Computed values

Formula  Symmetry  System  Method  Remark  Result
RuCoCu2  P4/mmm  -  hybrid DFT (HSE06)  -  N(E) within ~0.2 eV of EF 0.439 states/eV per atom; spin polarization P close to the Fermi level -20.89 %; largest atomic spin magnetic moment 2.163 μB
In3Al2P5  C2/m  -  DFT (LDA)  -  N(E) within ~0.2 eV of EF 0.439 states/eV per atom
RuCoGaGe(110) slab  F-43m  slab thickness = 4.2 Å  DFT (r2SCAN)  -  N(E) within ~0.2 eV of EF 0.614 states/eV per atom; spin polarization P close to the Fermi level -41.69 %; largest atomic spin magnetic moment 1.427 μB
Ca2LaCu  P4mm  -  HISS+SOC  -  N(E) within ~0.2 eV of EF 0.987 states/eV per atom; avg. Fermi velocity vF 2.969 10⁵ m/s
Sr2In3Bi2(110) slab  C2/m  slab thickness = 4.7 Å  DFT (r2SCAN)  doubtful  N(E) within ~0.2 eV of EF 0.395 states/eV per atom
RhMn3Te8  R-3m  sheet, 2 layers  DFT (r2SCAN)  -  N(E) within ~0.2 eV of EF 0.353 states/eV per atom; spin polarization P close to the Fermi level 46.00 %; largest atomic spin magnetic moment 3.573 μB
RuCoCu2Al6  P3m1  -  DFT (r2SCAN)  -  N(E) within ~0.2 eV of EF 0.332 states/eV per atom
Cr4Fe5(110) slab  I4/mmm  slab thickness = 11.8 Å  mBEEF  -  N(E) within ~0.2 eV of EF 0.716 states/eV per atom; spin polarization P close to the Fermi level -6.27 %; largest atomic spin magnetic moment 2.968 μB